At the optB88-vdW//r²SCAN+rVV10 level, the reaction [C2H3O2]* + Hf(MeCp)2Me2 → Me* + [C2H3O2]Hf(MeCp)2Me* (Hf(MeCp)2Me2 = dimethylbis(methylcyclopentadienyl)hafnium) at a full inhibitor layer of acetic acid (bound by AcOH → C2H3O2* + ½ H2; 7.4 per nm²), less one molecule per cell, on bare W(110) (1.48 nm² cell) (remark: not checked against measurements; from a constrained structure, not a true saddle) shows a transition-state energy relative to the separated reactants of 3.86 eV.

At the rev-vdW-DF2//r²SCAN+rVV10 level, the reaction CoCp(CO)2 → Co(C5H5)(CO)* + CO (CoCp(CO)2 = dicarbonyl(cyclopentadienyl)cobalt) at a full inhibitor layer of acetic acid (bound by AcOH + OH* → C2H3O2* + H2O; 3.4 per nm²) on amorphous SiO2 film surface with an areal OH density of 4.1/nm² (simulation cell cross-section 1.45 nm²) (remark: not checked against measurements; from a constrained structure, not a true saddle; one patch of a glass that a learned potential made; the slab has a lower form) shows a transition-state energy relative to the separated reactants of 1.89 eV, a reaction barrier from the adsorbed state of 2.45 eV and a ΔE‡ shift of the TS level by the inhibitor (inhibited − uninhibited, best site on each) of 0.48 eV.

At the optB88-vdW//r²SCAN+rVV10 level, the reaction [CH3S]* + Mo(CO)6 → [CH3S]Mo(CO)5* + CO at a full inhibitor layer of methanethiol (bound by MeSH → CH3S* + ½ H2; 6.2 per nm²) on TiN (100), bare (simulation cell cross-section 1.78 nm²) (remark: not checked against measurements; from a constrained structure, not a true saddle) shows a transition-state energy relative to the separated reactants of 1.11 eV and a reaction barrier from the adsorbed state of 1.62 eV.

According to r²SCAN+rVV10, the reaction [C4H9S]* + Si(OH)(OtBu)3 → OH* + [C4H9S]Si(OtBu)3 (Si(OH)(OtBu)3 = tris(tert-butoxy)(hydroxy)silane) at a full inhibitor layer of butanethiol (bound by BuSH → C4H9S* + ½ H2; 5.7 per nm²) on Ru(0001) (clean surface) (simulation cell cross-section 1.57 nm²) (remark: not checked against measurements; a surface atom is drawn up, over an unknown barrier; an inhibitor lifts off the surface, over an unknown barrier; from a constrained structure, not a true saddle; its electronic state is in doubt) has a transition-state energy relative to the separated reactants of 7.67 eV and a reaction barrier from the adsorbed state of 8.42 eV.

According to rev-vdW-DF2//r²SCAN+rVV10, the reaction MoO2Cl2 → MoO2Cl* + Cl* at a full inhibitor layer of pinacolborane (bound by HBpin → BC6H12O2* + ½ H2; 2.6 per nm²) on bare Mo(110) (1.54 nm² cell) (remark: not checked against measurements; the top may be a constrained point on the way into the layer) has a transition-state energy relative to the separated reactants of 0.56 eV.

At the optB88-vdW//r²SCAN+rVV10 level, the reaction O-[C4H12NSi]* + MoO2Cl2 → O-MoO2Cl* + [C4H12NSi]Cl at a full inhibitor layer of bis(dimethylamino)dimethylsilane (bound by SiMe2(NMe2)2 + H* → SiC4H12N* + C2H7N; 1.7 per nm²), less one molecule per cell, on amorphous HfO2 film surface with an areal OH density of 6.7/nm² (simulation cell cross-section 1.19 nm²) (remark: not checked against measurements; one patch of a glass that a learned potential made) shows a transition-state energy relative to the separated reactants of 0.41 eV, a reaction barrier from the adsorbed state of 1.91 eV, a reaction energy with the products still adsorbed, referenced to the separated reactants of -0.72 eV and a reaction energy to the fully separated products, referenced to the separated reactants of 0.35 eV.

According to rev-vdW-DF2//r²SCAN+rVV10, the reaction [CH3O3S]* + Hf(NMe2)4 → NMe2* + [CH3O3S]Hf(NMe2)3* (Hf(NMe2)4 = tetrakis(dimethylamido)hafnium) at a full inhibitor layer of methanesulfonic acid (bound by MeSO3H → CH3SO3* + ½ H2; 5.4 per nm²) on bare Cu(111) (1.48 nm² cell) (remark: not checked against measurements; a lower path may exist; an inhibitor lifts off the surface, over an unknown barrier; from a constrained structure, not a true saddle; includes a rearrangement of the surface; other bonds change too; the reference layer relaxed to a lower form; the top may be a constrained point on the way into the layer) has a transition-state energy relative to the separated reactants of 0.21 eV.

According to r²SCAN+rVV10, the reaction [C8H17O3P]H* + HfCl4 → [C8H17O3P]HfCl3* + HCl at a full inhibitor layer of octylphosphonic acid (bound by OctPO3H2 + NH2* → PC8H18O3* + NH3; 4.3 per nm²) on amorphous Si3N4 with surface densities of 4.3 NH2 and 4.3 NH per nm² (simulation cell cross-section 1.16 nm²) (remark: not checked against measurements; from a constrained structure, not a true saddle; its edge-sharing tetrahedra may be unusually reactive; one patch of a glass that a learned potential made; the slab has a lower form; the top may be a constrained point on the way into the layer) has a transition-state energy relative to the separated reactants of 1.12 eV.